Calculated properties

HSE03 gives the (010) surface of Ba2SrReO6 (space group C2/m) (8.9 Å film) (remark: doubtful: it includes the strain energy of another functional's geometry) a surface energy of 0.8 J/m².
DFT-r2SCAN predicts that Bi2UO6(10-11) (space group P-3m1) (9.5-Å-thick slab) has a surface energy of 0.4 J/m².
DFT-HSE06 gives In3Cu (space group P2_1/m) a calculated band gap of 0.0 eV.
DFT-PBEsol gives Ba3Sr (space group Cmcm) a density of states within about 0.4 eV of the Fermi level of 1.411 states/eV per atom.